Computed values

| compound | symmetry | functional | result |
|---|---|---|---|
| MnPt15Cu4 | P4/mmm | r2SCAN meta-GGA | Fermi-level density of states g(E_F) in the presence of SOC 0.80 per eV per atom; cohesive energy with SOC 5.00 eV/atom |
| Ti12Al3Si | Pmmm | r2SCAN meta-GGA | partial DOS of Ti 3d states at E_F per eV and Ti atom 1.15; partial DOS of Al 3p states at E_F per eV and Al atom 0.29; partial DOS of Si 3p states at E_F per eV and Si atom 0.16 |